First-principles data

1. BaPdTe2 (I-4m2): GGA-PBEsol average DOS within approximately ±0.2 eV of the Fermi level 0.417 states/eV per atom, Fermi velocity averaged over the Fermi surface 4.688 10⁵ m/s, Hill shear modulus 20.97 GPa, Young's modulus (Voigt–Reuss–Hill average) 55.90 GPa, single-crystal elastic constant C11 87.88 GPa, single-crystal elastic constant C12 37.11 GPa
2. hexagonal ordered CsAgSe$_{0.5}$Te$_{0.5}$ (P-6m2), using the Rb$_2$Ag$_2$SeTe cell parameters: GGA-PBEsol (remark: without LO-TO splitting) highest phonon wavenumber at q = 0 (without LO–TO splitting) 172 1/cm
3. Mg2Pb2SnS5 (R3m), +2.4% uniaxial strain along [0001]: MACE-MPA-0 (machine-learned potential) V/N 23.1 Å^3/atom
4. tetragonal SrPbS$_2$ (P4/mmm): LDA (VWN) (remark: doubtful: it includes the strain energy of another functional's geometry) alloy formation enthalpy from the Fm-3m parent compounds PbS and SrS -15.67 meV per atom
5. trigonal TiSi$_2$C$_3$ (P3m1), -2% uniaxial deformation along [0001]: r²SCAN cell length a 3.158 angstrom, lattice parameter c 7.711 angstrom, theoretical density 3.493 g/cc, average nearest-neighbour interatomic distance 1.895 angstrom, minimum first-shell distance around C 1.857 angstrom, distance from C to its farthest first-shell neighbor 2.049 angstrom
6. trigonal LiSrZnF$_6$ (P312), +0.75% (0001) biaxial strain: HSE06 V/N 13.7 Å^3/atom
7. orthorhombic ReRh$_2$ (Immm): GGA-PBEsol ν$_{VRH}$ 0.261, polycrystalline longitudinal sound velocity 6.149 km/s, transverse sound velocity v$_t$ of the polycrystalline aggregate 3.498 km/s, Debye temperature Θ$_D$ from the average sound velocity 483.2 K
8. rhombohedral Y$_3$Se$_2$SF$_3$ (R32): r²SCAN hole effective mass (harmonic mean over directions) 0.568 m_e, highest zone-center phonon frequency of the computed cell 364.4 1/cm, alloy formation enthalpy from the P-6m2 parent compounds YSeF and YSF 6.736 meV per atom
9. cubic Sr$_2$Sn (Fm-3m): r²SCAN hole effective mass (harmonic mean over directions) 0.567 m_e
10. CaSbS2Br (C2/m): optB88-vdW V/N 27.5 Å^3/atom
11. B2 MgSc (Pm-3m): LDA average DOS within approximately ±0.4 eV of the Fermi level 1.153 states/eV per atom
12. TiSi4C5 (I-4): GGA-PBEsol bulk modulus 208 GPa
13. Mg3ZnO4 (R-3m), -1% uniaxial strain along [0001]: r²SCAN theoretical bandgap energy 4.19 eV
14. La6As3P (Cm), +1.5% uniaxial strain along [100], other dimensions held: r²SCAN lowest zone-center optical phonon frequency (negative if imaginary) 58.77 1/cm
15. hexagonal Hf$_2$In (P6$_3$/mmc): HSE06 E$_{form}$ -0.14 eV/atom
16. Hf3Pd (P4/mmm): SCAN+rVV10 theoretical bandgap energy 0.00 eV